optB86b-vdW on r²SCAN geometries run on TiRu (Pm-3m), chromium diffusing by the vacancy mechanism, substitutional on the Ru site, paired with V_Ru (remark: the same calculation in r2SCAN missed its lab check; an upper bound) finished: Q at fixed vacancy concentration = 4.14 eV